Simulation summary

At the HISS level, Ba2I2MgS2 (I4/mmm, No. 139) shows a theoretical band gap of 3.69 eV.
At the DFT-LDA level, S4Sc3 (P-1, No. 2) shows a density of states within about 0.4 eV of the Fermi level of 0.308 states/eV per atom.